Simulation summary

compound  space group  case  method  remark  result
gaseous Bi(NH2)  -  name: amidobismuth  ωB97X-D3(BJ)  -  Bi partial atomic charge (Hirshfeld) 0.17 e; net charge on the amido ligand from Hirshfeld population analysis -0.17 e; Hirshfeld N<sub>α</sub> − N<sub>β</sub> for the Bi atom 1.85; sum of Hirshfeld atomic spin populations over the amido ligand 0.15
gas-phase reaction CH3CHNC(CH3)NC(CH2)CH3 → CH3CHNCNC(CH2)CH3 + CH3  -  -  RPBE//PBE0-D3(BJ)  not checked against measurements  enthalpy change for the reaction at 298 K 271.2 kJ/mol
cyclo[C(CHCH3)CHCHCHCHCH] adsorbed on Ru(0001) precovered with 2.0 CN per nm²  -  1.02 nm² cell  rev-vdW-DF2  -  sum of net atomic Bader charges over the adsorbate -0.32 e; adsorption-induced work function shift Δφ -1.12 eV; highest harmonic vibrational frequency of the adsorbate 3075 1/cm
Sn_Co defect 2.1 Å beneath the Al/Co-terminated (110) surface of CoAl  -  -  rev-vdW-DF2  metastable, as a structure with a displaced host atom lies over 1 eV lower  h_Sn above the clean-surface top atomic plane -1.79 Å; off-centre displacement of the tin atom 0.35 Å; closest tin–cobalt contact distance 2.57 Å; closest tin–aluminum contact distance 2.63 Å; Sn Bader charge -0.64 e; largest shift in a host atom's position 0.57 Å
zinc-blende InAs  F-43m  Pt on In's site, in the growth that favours it most, with chemical potentials relative to the elements of -1.06 eV for Pt and -0.35 eV for In  r2SCAN+rVV10 with HSE06 band edges  not checked against measurements  E<sub>f</sub>(q = +1, E<sub>F</sub> = E<sub>VBM</sub>) 2.37 eV; E<sub>f</sub>(q = 0, E<sub>F</sub> = E<sub>VBM</sub>) 2.67 eV; E<sub>f</sub>(q = -1, E<sub>F</sub> = E<sub>VBM</sub>) 3.33 eV; E<sub>f</sub>(q = -2, E<sub>F</sub> = E<sub>VBM</sub>) 4.43 eV; formation energy with the Fermi level at midgap 2.58 eV
pristine monoclinic ZrO<sub>2</sub>(-111)  -  surface unit cell of 1.33 nm²  HSE06//r2SCAN+rVV10  -  valence band edge of the top half of the slab, referenced to the vacuum level -7.55 eV; LUMO level of the upper half of the slab relative to vacuum -2.34 eV
an isolated pair of neutral Ca and As atoms  -  lowest electronic state found, relative to the separate atoms  scalar-relativistic ωB97M-V  not checked against measurements  two-body interaction energy at 0.5 Å separation 1211.9 eV; two-body interaction energy at 0.6 Å separation 667.8 eV; two-body interaction energy at 0.7 Å separation 404.4 eV; two-body interaction energy at 0.8 Å separation 261.3 eV; two-body interaction energy at 0.9 Å separation 172.7 eV; two-body interaction energy at 1 Å separation 114.3 eV
Hf<sub>0.5</sub>Zr<sub>0.5</sub>O<sub>2</sub> (polar orthorhombic, No. 29) doped with La and Ta on 3.12% and 3.12% of the cation sites respectively  -  σ = 0, single SQS configuration, Hf<sub>15</sub>Zr<sub>15</sub>LaTaO<sub>64</sub>  HSE06  not checked against measurements  unit-cell edge length a 5.272 Å; lattice constant b 5.063 Å; lattice parameter c 5.090 Å
thermal ALD of Ir on Ir(211) from Ir(C2H4)2Cp, then N2H4  -  doses: 10 Pa for 2 s then 100 Pa for 10 s, with 5 s purges  a mean-field microkinetic model on r2SCAN+rVV10//rev-vdW-DF2 (worse than guessing on published processes)  this model missed its lab check; every site acts as a step edge in the model; the precursor already loosens a ligand as it lands; the model has no sink for the precursor's carbon, so any that stays limits growth; no sign that the precursor is stable  top of the ALD temperature window over a 50 to 400 °C sweep 400 °C
amorphous InGaZnO4  -  O atom (neighbours Ga at 1.85 Å (which has 4 O), In at 2.12 Å (5 O), In at 2.19 Å (4 O); 3.22 Å from the defect) at an O vacancy (charge +1; the missing O was bonded to 1 In and 3 Zn; nearest metals Zn at 1.9 Å, Zn at 2.0 Å, In at 2.2 Å, Zn at 2.4 Å and Ga at 3.4 Å)  LAK on r2SCAN geometries  a learned potential made the glass; it may ionize in a larger cell; this form is never the stable one in HSE06  s-projected atomic spin population (PAW sphere) 0.011 electrons; atomic p spin population (PAW sphere) 0.042 electrons
ZrCl<sub>4</sub> adsorbed on OH-terminated 4H-SiC(0001), with one OH on each top Si atom  -  coverage 1.02 × 10¹⁴ cm⁻², molecular state  RPBE-D3//r2SCAN+rVV10  not checked against measurements; an idealized termination  adsorption energy E<sub>ads</sub> (negative = exothermic) -0.41 eV
BC on the mixed nickel/silicon-terminated NiSi (111) surface  -  -  RPBE//rev-vdW-DF2  the same calculation in rev-vdW-DF2 missed its lab check  formation energy relative to BH<sub>3</sub>(g), CH<sub>4</sub>(g) and H<sub>2</sub>(g) 1.43 eV
hydroxylated wurtzite ZnO(0001), with 5.6 bridging OH per nm²  -  MoO2Cl2 adsorbed, 1.08 nm² cell  r2SCAN+rVV10  includes a rearrangement of the surface; the polar slab has an unscreened field  minimum Mo(molecule)–O(surface) distance 1.79 Å; minimum Cl(molecule)–Zn(surface) distance 2.34 Å; minimum O(molecule)–Zn(surface) distance 2.00 Å; largest relative Mo–Cl bond length change (elongation) in the adsorbed molecule 18 %; net QTAIM (Bader) charge of the adsorbed species -0.46 e
amorphous SiO<sub>2</sub> with a methylated surface, used as a model of SiOCH, having 2.8 Si-CH<sub>3</sub> and 1.4 OH per square nanometer  -  H2 adsorbed on a full inhibitor layer of hexafluoroacetylacetone (enol) (bound by Hhfac + OH* → C5HO2F6* + H2O; 0.7 per nm²), 1.45 nm² surface unit cell  transition-state theory on optB88-vdW//r2SCAN+rVV10  r2SCAN+rVV10 missed its lab check on layers' densities and losses; one patch of a glass that a learned potential made; the slab may have a lower form  log10 of the first-order rate constant for molecular desorption in s⁻¹ at 150 °C 12.4; log10 of the first-order rate constant for molecular desorption in s⁻¹ at 250 °C 12.3; log10 of the first-order rate constant for molecular desorption in s⁻¹ at 350 °C 12.3; log10 of the first-order rate constant for molecular desorption in s⁻¹ at 450 °C 12.3
Be-doped, O-deficient tetragonal Hf<sub>0.5</sub>Zr<sub>0.5</sub>O<sub>2</sub> (P42/nmc) with Be on 6.25% of cation sites and compensating vacancies on 3.12% of O sites  -  σ = 0, single SQS configuration, Hf<sub>15</sub>Zr<sub>15</sub>Be<sub>2</sub>O<sub>62</sub>  r2SCAN+rVV10  -  Q<sub>Bader</sub>(Be), mean 1.77 e; Q<sub>Bader</sub>(Hf), mean 2.73 e; Q<sub>Bader</sub>(Zr), mean 2.69 e; Q<sub>Bader</sub>(O), mean -1.37 e
wurtzite beryllium oxide  P6<sub>3</sub>mc, No. 186  Cu–vacancy pair moving on the Be sublattice, path: the lowest for long-range travel within one plane, charge -2  r2SCAN  a rival form or path lies close; the supercell may bias an open shell's anisotropy; not checked against measurements  ∂E<sub>m</sub>/∂ε<sub>biax</sub> in the (001) plane, tensile strain positive -69 meV/%; min. dE_m/dε over orientations (uniaxial stress ∥ [100], tensile ε > 0) -86 meV/%; maximum strain derivative of the migration barrier over orientations, uniaxial stress along [100] (tensile strain positive) 48 meV/%
amorphous Si3N4 with 4.3 NH2 and 4.3 NH per nm²  -  reaction N-H* + Ru(dmpd)2 → N-Ru(dmpd)* + Hdmpd (Ru(dmpd)2 = bis(2,4-dimethylpentadienyl)ruthenium), 1.16 nm² cell  ωB97M-V//r2SCAN+rVV10  not checked against measurements; its edge-sharing tetrahedra may be unusually reactive; one patch of a glass that a learned potential made; the slab has a lower form  reaction energy to the adsorbed products, relative to the separated reactants -0.02 eV; ΔE<sub>r</sub> for non-interacting reactants going to non-interacting products 1.28 eV; overall reaction energy, separated reactants to separated products (annealed surface) 1.14 eV; desorption energy of the gaseous by-product 1.29 eV
monolayer of SnSe isostructural with SnS  -  under +1% biaxial strain, relaxed from a polar initial structure  r2SCAN+rVV10  not checked against measurements  valence band maximum relative to the vacuum above (at 0.78 of the way from Γ to X) -4.748 eV; conduction band edge at a fraction 0.80 of the path from Γ to Y with respect to the vacuum level above the slab -3.250 eV
isolated system of one neutral tantalum atom and one neutral gold atom  -  lowest-energy state found, zero impact parameter, as a function of c.m. collision energy  scalar-relativistic PBE0  not checked against measurements  internuclear separation at closest approach for E = 1000 eV 0.770 Å; internuclear separation at closest approach for E = 3000 eV 0.584 Å
aqueous equilibrium [CoCl3(H2O)3]⁻ + Cl⁻ ⇌ [CoCl4]²⁻ + 3 H2O  -  -  PBE0-D3(BJ)/SMD//B3LYP-D4 with 12 explicit outer waters  the same calculation in ωB97M-V/SMD missed its lab check; the method's mean absolute error on like measurements is 2.2 log units  log10 of the association constant at 25 °C 0.0
adlayer of CO on the Si termination of C54-structured TiSi<sub>2</sub>(111)  -  1.36 nm² surface supercell  rev-vdW-DF2  not checked against measurements; the surface itself rearranges  average adsorption energy per adsorbate at a coverage of 8.8 nm⁻² (negative if bound) -0.83 eV; average adsorption energy per adsorbate at a coverage of 11.0 nm⁻² (negative if bound) -0.73 eV; average adsorption energy per adsorbate at a coverage of 13.2 nm⁻² (negative if bound) -0.64 eV
antifluorite diiridium phosphide  -  -  r2SCAN  not checked against measurements; the lattice has imaginary phonons at 295 K in one or more functionals  percentage Ir s character of the projected density of states at the Fermi level 6 %; Ir p-orbital share of the PDOS at E<sub>F</sub> 8 %; Ir-d fraction of the projected DOS at the Fermi energy 69 %; percentage P s character of the projected density of states at the Fermi level 3 %; P p-orbital share of the PDOS at E<sub>F</sub> 14 %; P-d fraction of the projected DOS at the Fermi energy 1 %
C DB with three Si nearest neighbours near the interface of SiO<sub>2</sub>/4H-SiC, polar faces  -  0.8 Å into the 4H-SiC from interface 2, the C face, (000-1), of 4H-SiC against SiO2, total charge 0, reaction: C-H + H2O → C-OH + H2  r2SCAN  one path at one site in one model; only H's modes are counted, with one too many at the saddle; not checked against measurements  zero-point energy of the transition state minus that of the reactant state, with hydrogen -0.083 eV; ΔE<sub>ZPE</sub>‡ (forward, D) -0.058 eV; zero-point correction to the reverse barrier with hydrogen 0.060 eV; ZPE correction to the reverse activation energy (D) 0.042 eV; reaction ZPE change, products minus reactants, with ¹H -0.143 eV; zero-point energy contribution to ΔE of reaction, with deuterium -0.101 eV
free-standing (100) slab of antipolar orthorhombic (Pbca) Hf<sub>0.5</sub>Zr<sub>0.5</sub>O<sub>2</sub> with 7 cation layers  -  Miller indices referred to a 10.0 × 5.2 × 5.1 Å cell, alternating Hf and Zr planes, clean surface  one-shot HSE06 on r2SCAN+rVV10 orbitals and geometries  not checked against measurements  surface energy (mean of both faces) 1.91 J/m^2; ΔE vs. bulk monoclinic (P21/c) 506.1 meV per cation; parent bulk phase energy with the monoclinic (P21/c) bulk set to zero 54.8 meV per cation